DFT results

According to GGA-PBEsol, BaSrAg$_4$S$_4$ [C2/m] has an incompressibility of 64 GPa.